Simulation summary

Formula; Space group; Functional; Remark; Formation energy [eV per atom]
N4ScTi3; Cmmm; HSE; -; -1.9
AgAl4Cu2Ir; P3m1; SOGGA; -; -0.3
CdHg2S2Se; R3m; GGA-PBEsol; -; -0.3
Ba4PSn; P4/mmm; PET-MAD-S 1.6 (machine-learned potential); -; -0.9
Br2Cl2Cs2F2Se; Fmmm; r²SCAN; -; -1.6
AuCd2GaO4; I-42m; GGA-PBEsol; -; -1.0
FeAuF6; R-3; DFT-LDA; doubtful: it includes the strain energy of another functional's geometry; -1.6
Hf3Ta5V4; I4mm; PET-OMat-S (machine-learned potential); -; 0.1
HgPd5; Cmmm; MS-PBEl; -; -0.1
I2Se2Sn3; C2/m; GGA-PBEsol; -; -0.5
AlAs2B5Sb4; P3m1; MACE-MPA-0 (machine-learned potential); -; 0.3
ordered Zn0.75Cd0.25P2; P1; r²SCAN; -; -0.3
AlAuTe2; I-42d; PET-OMat-S (machine-learned potential); -; -0.3
AsCl4P3Te4; P3m1; PBEsol+D3; doubtful: it relaxed to a cell whose proportions differ from the given one's by over 8%; -0.3
Ag2GaBS4; I-4; r²SCAN+D3(BJ); -; -0.5
C6HfSi2Ti3; P3m1; DFT-LDA; doubtful: it includes the strain energy of another functional's geometry; -0.1